Simulation summary

the Pd8Si2S(110) surface in No. 12 (7.6 Å film) was studied in r2SCAN (remark: doubtful: the cells may differ in a second way, such as a distortion that only some of them made, so their differences needn't come from the stated change), where its mean distance to the nearest neighbour equals 2.364 Å, its distance between the film's outermost nuclei equals 6.326 Å and its shortest distance between two atoms equals 2.306 Å.

Within r2SCAN, the (010) surface of InBiO4 in Cmmm (10.6 Å film) is found to have a mean distance to the nearest neighbour of 2.109 Å, a distance between the film's outermost nuclei of 9.790 Å and a shortest distance between two atoms of 2.044 Å.

Within PBEsol, the (001) surface of CeTiGe in I4/mmm (7.9 Å film) is found to have a mean distance to the nearest neighbour of 2.788 Å, a distance between the film's outermost nuclei of 5.446 Å and a shortest distance between two atoms of 2.704 Å.

A thin (010)-oriented layer of MgCdZn3Te5 (about 9 Å thick (on the ordered crystal's own axes), with S for the outermost Te) was studied in PBEsol, where its mean distance to the nearest neighbour equals 2.447 Å, its height between the outermost atoms equals 6.680 Å and its distance from a replaced site to the nearest atom of the rest of the film equals 2.285 Å.

Within r2SCAN, the Mg2RhAu(110) surface in No. 225 (8.9 Å film) is found to have a mean distance to the nearest neighbour of 2.694 Å, a distance between the film's outermost nuclei of 7.041 Å and a shortest distance between two atoms of 2.631 Å.

The (11-20) surface of CsLiSnCl6 in P312 (9.8 Å film) was studied in HSE06, where its mean distance to the nearest neighbour equals 2.467 Å, its distance between the film's outermost nuclei equals 9.960 Å and its shortest distance between two atoms equals 2.167 Å.

Within r2SCAN, the Ti2ZnGe3(110) surface in No. 38 (7.7 Å film) is found to have a mean distance to the nearest neighbour of 2.564 Å, a distance between the film's outermost nuclei of 7.334 Å and a shortest distance between two atoms of 2.484 Å.

the YNiGa2(001) surface in No. 63 (6.6 Å film) was studied in r2SCAN, where its mean distance to the nearest neighbour equals 2.500 Å, its distance between the film's outermost nuclei equals 5.548 Å and its shortest distance between two atoms equals 2.398 Å.

Within r2SCAN, the Ag2CuSbSe4(100) surface in No. 121 (11.5 Å film) is found to have a mean distance to the nearest neighbour of 2.490 Å, a distance between the film's outermost nuclei of 11.38 Å and a shortest distance between two atoms of 2.404 Å.

Within r2SCAN, the Ir3Cu4Al3(100) surface in No. 10 (11.3 Å film) is found to have a mean distance to the nearest neighbour of 2.477 Å, a distance between the film's outermost nuclei of 9.574 Å and a shortest distance between two atoms of 2.427 Å.

Within PBEsol, the PdAu3Sn6(001) surface in No. 14 (4.8 Å film) is found to have a mean distance to the nearest neighbour of 2.745 Å, a distance between the film's outermost nuclei of 3.261 Å and a shortest distance between two atoms of 2.717 Å.

The (100) surface of Pb2SeTe in Pmn21 (9.1 Å film) was studied in HSE06, where its mean distance to the nearest neighbour equals 2.961 Å, its distance between the film's outermost nuclei equals 7.230 Å and its shortest distance between two atoms equals 2.879 Å.

The (001) surface of DyNiIn2 in Cmcm (7.4 Å film) was studied in PBEsol, where its mean distance to the nearest neighbour equals 2.677 Å, its distance between the film's outermost nuclei equals 6.569 Å and its shortest distance between two atoms equals 2.618 Å.

The (10-10) surface of La6RhSn2 in P-62m (7.3 Å film) was studied in r2SCAN, where its mean distance to the nearest neighbour equals 3.059 Å, its distance between the film's outermost nuclei equals 6.166 Å and its shortest distance between two atoms equals 2.922 Å.

the Nb2Mo3(100) surface in No. 12 (6.5 Å film) was studied in r2SCAN, where its mean distance to the nearest neighbour equals 2.623 Å, its distance between the film's outermost nuclei equals 4.910 Å and its shortest distance between two atoms equals 2.600 Å.

Within r2SCAN, the Nb5Al3(101) surface in No. 140 (9.1 Å film) is found to have a mean distance to the nearest neighbour of 2.675 Å, a distance between the film's outermost nuclei of 7.411 Å and a shortest distance between two atoms of 2.511 Å.

the Pu2Pd2In(100) surface in No. 127 (11.1 Å film) was studied in PBEsol (remark: not the ground state), where its mean distance to the nearest neighbour equals 2.814 Å, its distance between the film's outermost nuclei equals 9.800 Å and its shortest distance between two atoms equals 2.763 Å.

Within r2SCAN, the MgPtSn(10-10) surface in No. 189 (10.7 Å film) is found to have a mean distance to the nearest neighbour of 2.722 Å, a distance between the film's outermost nuclei of 9.594 Å and a shortest distance between two atoms of 2.576 Å.

Within r2SCAN, the (100) surface of Sc5Bi in Cmmm (4.5 Å film) is found to have a mean distance to the nearest neighbour of 3.077 Å, a distance between the film's outermost nuclei of 2.574 Å and a shortest distance between two atoms of 3.033 Å.

The (100) surface of Cd3SnSe4 in I-42m (9.4 Å film) was studied in HSE06, where its mean distance to the nearest neighbour equals 2.576 Å, its distance between the film's outermost nuclei equals 9.388 Å and its shortest distance between two atoms equals 2.454 Å.

the VHfTaC3(100) surface in No. 107 (4.7 Å film) was studied in r2SCAN, where its mean distance to the nearest neighbour equals 2.104 Å, its distance between the film's outermost nuclei equals 3.263 Å and its shortest distance between two atoms equals 1.965 Å.

the Hf4NbC2N3(110) surface in No. 107 (6.8 Å film) was studied in r2SCAN, where its mean distance to the nearest neighbour equals 2.186 Å, its distance between the film's outermost nuclei equals 4.733 Å and its shortest distance between two atoms equals 2.089 Å.

Within r2SCAN, the LiScPdSn(110) surface in No. 216 (6.8 Å film) is found to have a mean distance to the nearest neighbour of 2.696 Å, a distance between the film's outermost nuclei of 7.476 Å and a shortest distance between two atoms of 2.658 Å.

Within r2SCAN, the (10-10) surface of CoAg in P-3m1 (7.0 Å film) is found to have a mean distance to the nearest neighbour of 2.531 Å, a distance between the film's outermost nuclei of 5.687 Å and a shortest distance between two atoms of 2.345 Å.

Within r2SCAN, the La4RuIr(100) surface in No. 65 (14.1 Å film) is found to have a mean distance to the nearest neighbour of 2.759 Å, a distance between the film's outermost nuclei of 13.18 Å and a shortest distance between two atoms of 2.499 Å.

the AuCoO2(11-20) surface in No. 166 (7.2 Å film) was studied in r2SCAN, where its mean distance to the nearest neighbour equals 1.922 Å, its distance between the film's outermost nuclei equals 5.772 Å and its shortest distance between two atoms equals 1.841 Å.

Within PBEsol, the (11-20) surface of BaCaZn2Ge2 in P-3m1 (6.5 Å film) is found to have a mean distance to the nearest neighbour of 2.708 Å, a distance between the film's outermost nuclei of 4.684 Å and a shortest distance between two atoms of 2.461 Å.

Within HSE06, the Cd3Zn2S2Te3(100) surface in No. 44 (6.4 Å film) is found to have a mean distance to the nearest neighbour of 2.554 Å, a distance between the film's outermost nuclei of 4.987 Å and a shortest distance between two atoms of 2.319 Å.

the Ti3ZnAl(110) surface in No. 63 (7.6 Å film) was studied in r2SCAN, where its mean distance to the nearest neighbour equals 2.723 Å, its distance between the film's outermost nuclei equals 7.133 Å and its shortest distance between two atoms equals 2.685 Å.

Within PBEsol, a thin (10-10)-oriented layer of Pt3GeBi5 (about 11 Å thick (on the ordered crystal's own axes), with Sn for the outermost Bi) is found to have a mean distance to the nearest neighbour of 2.603 Å, a height between the outermost atoms of 8.985 Å and a distance from a replaced site to the nearest atom of the rest of the film of 2.614 Å.

The (10-10) surface of Pt3Cu2 in P-3m1 (9.4 Å film) was studied in r2SCAN, where its mean distance to the nearest neighbour equals 2.565 Å, its distance between the film's outermost nuclei equals 8.456 Å and its shortest distance between two atoms equals 2.479 Å.

Within PBEsol, a thin (11-20)-oriented layer of Hf3TiP4 (about 7 Å thick, with Sb for the outermost P) is found to have a mean distance to the nearest neighbour of 2.472 Å, a height between the outermost atoms of 6.876 Å and a distance from a replaced site to the nearest atom of the rest of the film of 2.698 Å.